First-principles data

Q: What does ωB97M-V/SMD//B3LYP-D4 with no outer waters give for the uncharged aqueous species [Mn(C$_4$H$_4$O$_6$)(H$_2$O)$_3$] (octahedral, sextet, ligand bound by 1 alcohol OH and 2 carboxyl O, protonated at alcohol O and coordinated alcohol O; ligand, in any protonation state: L-tartrate)?
A: The IAO net charge q(Mn) is 1.45 e, the intrinsic atomic orbital charge on the L-tartrate ligand is -1.70 e, the average intrinsic atomic orbital (IAO) charge per coordinated water molecule is 0.08 e, the most positive IAO partial charge among the hydrogen atoms is 0.436 e and the Mn spin population is 4.79.

Task: estimate the ωB97M-V/SMD//B3LYP-D4 with no outer waters result for the monocation [Mn(NH$_2$OH)(OH)(H$_2$O)$_4$]⁺ in water solution (octahedral, sextet, ligand bound by 1 amine N, protonated at O on N; ligand, in any protonation state: hydroxylamine).
Answer: IAO net charge q(Mn) 1.43 e, IAO charge on the NH$_2$OH ligand -0.04 e, average intrinsic atomic orbital (IAO) charge per coordinated water molecule 0.08 e, IAO charge on the hydroxide ligand -0.70 e, most positive IAO partial charge among the hydrogen atoms 0.431 e and Mn spin population 4.79

Task: estimate the ωB97M-V/SMD//B3LYP-D4 with no outer waters result for [MnO$_4$]2− in water (tetrahedral, doublet).
Answer: IAO net charge q(Mn) 1.52 e, ⟨q$_{IAO}$(O$_{oxo}$)⟩ -0.88 e and Mn spin population 0.93